Formula & Case & Method & Cadmium–germanium distance for the 4 closest germanium neighbors [angstrom] & Force constant k of the Cd–Ge stretch (4 nearest Ge atoms) [eV/Å²] \\
\hline
Ge (germanium) & Cd$_\text{Ge}$, charge state -2 & HSE & 2.51 & 7.1 \\